Q: What does r2SCAN+D3(BJ) give for AgAlGeSeS3 in P1 (remark: doubtful: it includes the strain energy of another functional's geometry)?
A: The formation energy referenced to the I-4 phases of AgAlGeSe4 and AgAlGeS4 is 2.908 meV/atom.

Q: What does HSE06 hybrid DFT give for AgAlGeSe3S in P1?
A: The formation energy referenced to the I-4 phases of AgAlGeSe4 and AgAlGeS4 is 3.059 meV/atom.